- baddeleyite-type HfO₂, W substituting for Hf, charge +1, spin 1/2, about C1 symmetry, nucleus: Hf with 7 O at 2.03 to 2.24 Å, 3.3 Å from the atom with the most spin: DD-PBE0 on HSE06 geometries (remark: hardly checked against measurements for such a metal; the isotropic part lacks core polarization) isotropic hyperfine coupling constant of ¹⁷⁷Hf 9.87 MHz, ¹⁷⁷Hf anisotropic hyperfine parameter b (A∥ = a + 2b) 0.48 MHz